We ran r2SCAN+rVV10, averaged at 300 K on ReAlSi (space group C2/m) and found that its average hole effective mass is 0.31 m_0.